First-principles data

According to PBEsol, a silver atom occupying a copper lattice site (AgCu) in CuZnAl4 (I422, tetragonal) (1/4 substitution) has a near-Fermi-level density of states (DOS, window half-width ≈ 0.4 eV) of 0.273 states/eV per atom.
At the r²SCAN+rVV10 level, Ti2CTe2 (Fmmm) shows a near-Fermi-level density of states (DOS, window half-width ≈ 0.4 eV) of 0.568 states/eV per atom.
According to PBEsol, delta-WN (P-6m2) has a near-Fermi-level density of states (DOS, window half-width ≈ 0.4 eV) of 0.508 states/eV per atom.
According to LAK, Ga substituting for Sn (next to 3 Ge and 1 Si) in SnGeSi (P3m1) (25% Ga) has a near-Fermi-level density of states (DOS, window half-width ≈ 0.4 eV) of 0.175 states/eV per atom.
At the r²SCAN+rVV10 level, an arsenic atom occupying a sulfur lattice site (AsS) in MoTaS2Se2 (P-6m2, hexagonal) (1/8 substitution) shows a near-Fermi-level density of states (DOS, window half-width ≈ 0.4 eV) of 0.388 states/eV per atom.
At the PBE level, CoRuSi4 (P4/mmm, tetragonal) shows a near-Fermi-level density of states (DOS, window half-width ≈ 0.4 eV) of 0.429 states/eV per atom.
According to rSCAN, Ga2Al2N3As (Pm, monoclinic) has a near-Fermi-level density of states (DOS, window half-width ≈ 0.4 eV) of 0.046 states/eV per atom.
According to LDA, P substituting for Se in a sheet of NbSe2 (under +0.5% of biaxial strain in its plane, 7.14% P) (remark: doubtful: the average over energy may be far from the value at the Fermi level itself, and can even change the other way) has a near-Fermi-level density of states (DOS, window half-width ≈ 0.4 eV) of 0.534 states/eV per atom.
At the optB86b-vdW level, As4P (Cm) shows a near-Fermi-level density of states (DOS, window half-width ≈ 0.4 eV) of 0.141 states/eV per atom.
According to SCAN, V2CoNi3Sn2 (Pn-3m) has a near-Fermi-level density of states (DOS, window half-width ≈ 0.4 eV) of 0.905 states/eV per atom, a spin polarization ratio near the Fermi energy of 36.68 % and a maximum spin magnetic moment on a single atom of 1.620 Bohr magnetons.
According to r2SCAN, a neutral aluminum-on-gallium antisite defect (AlGa) (site 1 of 3) in Ru6Ga5Al (Pmmm, orthorhombic) (cell size N_atoms = 24) has a near-Fermi-level density of states (DOS, window half-width ≈ 0.4 eV) of 0.734 states/eV per atom.
According to LDA, a silicon atom occupying an arsenic lattice site (SiAs) in SrAg4AsSb (R3m, rhombohedral) (1/4 substitution) has a near-Fermi-level density of states (DOS, window half-width ≈ 0.4 eV) of 0.187 states/eV per atom.
At the LDA level, a neutral Se interstitial in 1T-TiSe2 (P-3m1) (27-atom cell) shows a near-Fermi-level density of states (DOS, window half-width ≈ 0.4 eV) of 0.417 states/eV per atom.
According to r2SCAN, Zn substituting for Si (next to 2 Si, 4 Ti and 3 Zr) in ZrTiSi2 (P21/m) (under +1% of biaxial strain in the (100) plane (on the ordered crystal's own axes), 25% Zn) has a near-Fermi-level density of states (DOS, window half-width ≈ 0.4 eV) of 0.553 states/eV per atom.
At the PBEsol level, AgCuIn4 (I422, tetragonal) shows a near-Fermi-level density of states (DOS, window half-width ≈ 0.4 eV) of 0.395 states/eV per atom.
According to PBEsol, substitutional lead (PbNb) in bcc Nb (1/32 substitution) has a near-Fermi-level density of states (DOS, window half-width ≈ 0.4 eV) of 1.234 states/eV per atom.
According to SCAN, TiNb7N8 (Pmm2, orthorhombic) has a near-Fermi-level density of states (DOS, window half-width ≈ 0.4 eV) of 0.264 states/eV per atom.
According to r²SCAN+SOC, Zr2CN (Pmmm, orthorhombic) (biaxially strained by +3% in the (100) plane ({110} in cubic notation)) has a near-Fermi-level density of states (DOS, window half-width ≈ 0.4 eV) of 0.242 states/eV per atom.
According to vdW-DF-cx, WMoIrCo4Cu (Pm, monoclinic) has a near-Fermi-level density of states (DOS, window half-width ≈ 0.4 eV) of 0.910 states/eV per atom.
According to r2SCAN, Cd3S2Te (C2/m) has a near-Fermi-level density of states (DOS, window half-width ≈ 0.4 eV) of 0.100 states/eV per atom.
At the PBEsol level, MgMn6SnGe5 (P-6m2, hexagonal) shows a near-Fermi-level density of states (DOS, window half-width ≈ 0.4 eV) of 0.668 states/eV per atom, a spin polarization ratio near the Fermi energy of -3.96 %, a maximum spin magnetic moment on a single atom of 2.049 Bohr magnetons and an energy of mixing ΔE_mix (reference states: MgMn6Sn6 and MgMn6Ge6, both in space group P6/mmm) of 25.29 meV atom⁻¹.
According to PBE, Nb3W2C2N3 (P3m1, trigonal) has a near-Fermi-level density of states (DOS, window half-width ≈ 0.4 eV) of 0.167 states/eV per atom.
At the PBE level, HfTi3Si4 (Pmmm, orthorhombic) shows a near-Fermi-level density of states (DOS, window half-width ≈ 0.4 eV) of 0.590 states/eV per atom.
According to PBEsol, Si substituting for Bi in CuBi (P63/mmc) (1 in 16) (remark: doubtful: the average over energy may be far from the value at the Fermi level itself, and can even change the other way) has a near-Fermi-level density of states (DOS, window half-width ≈ 0.4 eV) of 0.397 states/eV per atom.